DFT results

monoclinic Al1 Ga2 In3 S2 Se4 (Cm, No. 8) was studied in PBE+D3(BJ), where its calculated density equals 4.785 g/cc, its mean nearest-neighbour distance equals 2.497 angstrom, its a equals 16.38 angstrom, its cell length b equals 3.831 angstrom, its lattice constant c equals 11.97 angstrom and its β (conventional cell) equals 124.6 degrees.
Within PET-MAD-S 1.6 (machine-learned potential), a (110) slab of orthorhombic Ge4 Nb1 Ti1 (F222, No. 22) (8.7 Å slab) is found to have a surface formation energy of 1.91 J/m^2.
Within PBEsol, a (10-10) slab of hcp Pd (18.8 Å slab) is found to have a mean nearest-neighbour distance of 2.694 angstrom, a film thickness (nucleus to nucleus) of 16.91 angstrom and a shortest interatomic contact of 2.665 angstrom.
Within r2SCAN, a neutral vacancy on the tin sublattice (VSn) in cubic ordered Sn0.125Si0.375Ge0.5 (P-43m, No. 215) (32-atom cell, μ_i = μ_i(pure element)) is found to have a formation energy of 2.91 eV.
A (001) slab of rock-salt HfN (Fm-3m, No. 225) (9.0 Å slab) was studied in PBEsol, where its surface formation energy equals 1.80 J/m^2.
Within r2SCAN, a chlorine-for-selenium substitution (ClSe) in chalcopyrite CuGaSe2 (doped with 25% chlorine) is found to have a theoretical largest gap near E_F of 0.287 eV and a theoretical HOMO-LUMO gap of 0.000 eV. Measurements on undoped CuGaSe2 (chalcopyrite, I-42d) find a band gap of 1.68 eV (300 K).
Within LAK, neutral antisite silicon on the cobalt sublattice (SiCo) in cubic Co3 Ni1 Si8 (Pm-3m, No. 221) (24-atom cell, μ_i = μ_i(pure element)) (remark: doubtful: it includes the strain energy of another functional's geometry) is found to have a formation energy of 2.81 eV.
Within vdW-DF-cx, trigonal Ag1 Cr2 K1 O8 Rb2 (P-3m1, No. 164) is found to have a volume of 16.7 Å³ per atom.
Within PBE, a (11-20) slab of trigonal Ba1 C1 Cd2 Te1 (P3m1, No. 156) (6.6 Å slab) is found to have a conduction band minimum below the vacuum level of 3.41 eV.
monoclinic ordered Ta0.25Nb0.75P (C2, No. 5) was studied in PBE (remark: doubtful), where its theoretical HOMO-LUMO gap equals 0.097 eV.
Within PBE, a (100) slab of tetragonal Ba1 Cu1 F1 Sb1 (P4/nmm, No. 129) (9.0 Å slab) is found to have a mean nearest-neighbour distance of 2.601 angstrom, a film thickness (nucleus to nucleus) of 8.250 angstrom and a shortest interatomic contact of 2.546 angstrom.
monoclinic Mn1 Si4 V1 (C2/m, No. 12) was studied in MACE-MPA-0 (machine-learned potential), where its heat of formation equals -0.41 eV atom⁻¹.
A neutral K-on-In antisite in KInTe2 (I4/mcm) (32-atom cell) was studied in r2SCAN, where its average displacement of first-nearest-neighbor atoms away from the defect site equals 0.452 angstrom and its maximum change in position of a host atom equals 0.487 angstrom.
Within LDA, a (001) thin film of Ge1 Mg1 Mn1 (t ≈ 13 Å, outermost Mg atoms replaced with Cd) is found to have a work function Φ of 4.38 eV.
A (11-20) slab of trigonal C1 N1 Nb2 (P3m1, No. 156) (8.1 Å slab) was studied in PBE, where its DOS near E_F (about ±0.2 eV) equals 0.532 states/eV per atom.
Within r2SCAN, a (111) film of Ir (about 11 Å thick, with Rh for the outermost Ir) is found to have a work function Φ of 5.07 eV.
Within PBE, hexagonal Li3 Sb1 (P63/mmc, No. 194) is found to have a theoretical largest gap near E_F of 0.510 eV and a theoretical HOMO-LUMO gap of 0.510 eV. Measurements on it find a band gap of 1.0 eV (hexagonal, n-type photocathode).
rhombohedral Cd1 Se1 Sn1 Te1 (R3m, No. 160) was studied in PBEsol, where its a equals 4.250 angstrom, its lattice constant c equals 20.41 angstrom, its calculated density equals 6.827 g/cc, its mean nearest-neighbour distance equals 2.927 angstrom and its shortest interatomic contact equals 2.850 angstrom.
Within PBEsol, a (001) slab of orthorhombic Ru2 Si1 (Pnma, No. 62) (3.7 Å slab) is found to have a mean nearest-neighbour distance of 2.385 angstrom, a film thickness (nucleus to nucleus) of 2.532 angstrom and a shortest interatomic contact of 2.294 angstrom.
A vanadium-for-silicon substitution (next to 3 N and 1 O) in monoclinic Ba1 N8 O1 Si6 (Cm, No. 8) (1-in-12 replacement) was studied in r²SCAN+rVV10, where its total spin moment per cell equals 1 μ_B and its largest on-site spin moment equals 0.955 μ_B.
A (101) slab of tetragonal ordered Ba0.5Sr0.5Cl2 (P4/mmm, No. 123) (4.1 Å slab) was studied in HSE06@PBE, where its theoretical band gap equals 6.27 eV.
A (010) slab of monoclinic ordered AlP0.5As0.5 (Cm, No. 8) (17.9 Å slab) was studied in PBE, where its ionization energy equals 5.49 eV.
Neutral antisite silicon on the platinum sublattice (SiPt) in orthorhombic PtSi (Pnma, No. 62) (Si-rich limit, 32-atom supercell) was studied in PBE, where its formation energy equals 1.69 eV.
Within PBEsol, a (110) slab of tetragonal Fe5 Ni4 Pt1 (P4/mmm, No. 123) (3.6 Å slab) is found to have a magnetization M of 1.80 μB/atom.
Within LDA, trigonal Cu2 P2 Zr1 (P-3m1, No. 164) is found to have a DOS near E_F (about ±0.2 eV) of 0.145 states/eV per atom.
Within MACE-MPA-0+D3(BJ) (machine-learned potential), a neutral vacancy on the zirconium sublattice (VZr) (8-fold site) in tetragonal Ge1 O8 Zr3 (I-42m, No. 121) (24-atom cell, μ_i = μ_i(pure element)) is found to have a formation energy of 16.25 eV.
A (11-20) slab of trigonal Al2 As3 Ga1 (P3m1, No. 156) (4.0 Å slab) was studied in r²SCAN+D4, where its ionization energy equals 5.74 eV.
Within SevenNet-l3i5 (machine-learned potential), AgPb4 (Ccce) (remark: doubtful: it relaxed to a cell whose proportions differ from the given one's by over 8%) is found to have a highest Γ-point phonon frequency of the simulation cell of 93.96 cm⁻¹.
Within HSE06@PBE, the (001) surface of GeSnO4 (P21/c) (10.3 Å film) is found to have a conduction band minimum below the vacuum level of 5.94 eV.
Zr3Ti2N5 (C2/m) was studied in SevenNet-0 (machine-learned potential), where its lowest zone-center optical phonon frequency (negative if imaginary) equals 149.0 cm⁻¹.
Within LDA, a lanthanum-for-barium substitution (LaBa) (site 1 of 2) in hexagonal perovskite NaBa3Ru2O9 (1-in-6 replacement) (remark: not the ground state; doubtful) is found to have a total spin moment per cell of 0.003 μ_B and a largest on-site spin moment of 0.002 μ_B.
Within PBE, a (100) slab of monoclinic Ge1 Mg1 O3 (C2/m, No. 12) (11.6 Å slab) is found to have a mean nearest-neighbour distance of 1.882 angstrom, a film thickness (nucleus to nucleus) of 9.928 angstrom and a shortest interatomic contact of 1.759 angstrom.